DFT results

Task: estimate the r²SCAN result for Al on Si's site next to Ga on Si's site in diamond cubic Si (Fd-3m) (net spin 0 μB at charge 0 and 1 μB at charge -1) (remark: such barriers missed their lab check, and real ones can be far lower).
Answer: classical capture barrier from the configuration-coordinate curves (electron capture at charge 0) 0.13 eV, Marcus capture barrier (electron capture at charge 0) 0.29 eV and Marcus capture barrier (hole capture at charge -1) 0.02 eV

Q: What does DD-r2SCAN give for Cd incorporated on the Ga sublattice in β-Ga2O3 (No. 12) (Ga site, CN = 6 (O), d_avg = 2.00 Å, M = 2 μB (q = +1), 1 μB (q = 0)) (remark: from an extrapolated curve; such barriers missed their lab check, and real ones can be far lower)?
A: The classical capture barrier from the configuration-coordinate curves (electron capture at charge +1) is 1.53 eV.